Computed values

In experiments on PtS (P42/mmc), the band gap is 0.64 eV (thermal gap).
Q: What does PBE give for PtS (#194)?
A: The theoretical band gap is 0.0 eV.

Q: What does PBE give for In₆P₂NAs₃ (#157)?
A: The volume is 26 Å³/atom.